First-principles data

compound; symmetry; case; method; result
HfSiC2; R3m; Ga substituting for Si, 1 in 7; GGA-PBEsol; "length of lattice vector a 3.316 Å; cell length c 16.66 Å; ΔV_atom/V_atom 1.306 %"
Ni3Pd3Mn2; P-4m2; -; GGA-PBE; "length of lattice vector a 3.750 Å; cell length c 7.575 Å"